Crystal & Space group & Case & Method & Remark & ²⁹Si isotropic hf coupling (A_xx + A_yy + A_zz)/3 [MHz] & Axial spin-dipolar term b of the ²⁹Si A-tensor (A∥ = a_iso + 2b) [MHz] \\
\hline
diamond cubic Si & - & interstitial beryllium, charge +1, spin 1/2, about D3d symmetry, nucleus: Si with 4 Si at 2.35 to 2.36 Å, 5.92 Å from the atom with the most spin, mean of 2 alike & DD-PBE0 on HSE06 geometries & rough, as it's sensitive to the k-mesh; the isotropic part lacks core polarization & -5.46 & -0.62 \\
4H-SiC & P63mc & rhenium-for-silicon substitution, 4H polytype, charge 0, spin 1/2, on the hexagonal site of Si, about Cs symmetry, nucleus: Si with 4 C at 1.88 to 1.89 Å, 3.13 Å from the atom with the most spin & r²SCAN on HSE06 geometries & a mean over unlike nuclei or directions; the isotropic part lacks core polarization & -53.3 & -3.39 \\
alpha-quartz SiO2 & P3221 & magnesium-sodium pair (Mg_Si–Na_i), charge 0, spin 1/2, about C1 symmetry, nucleus: Si with 4 O at 1.60 to 1.62 Å, 3.47 Å from the atom with the most spin & r²SCAN on HSE06 geometries & the isotropic part lacks core polarization & 17.6 & -0.92 \\
zircon-type HfSiO4 & - & fluorine-yttrium pair (F_O–Y_Hf), charge -1, spin 1/2, about Cs symmetry, nucleus: Si with 4 O at 1.64 to 1.68 Å, 2.89 Å from the atom with the most spin & PBEsol on HSE06 geometries & this charge is never the stable one; the isotropic part lacks core polarization & -39.1 & -8.00 \\